First-principles data

When the (110) face of Zr5Rh4Cu [P4/mmm] (9.3 Å thick layer) is calculated with AM05, the E_vac − EF is 3.26 eV.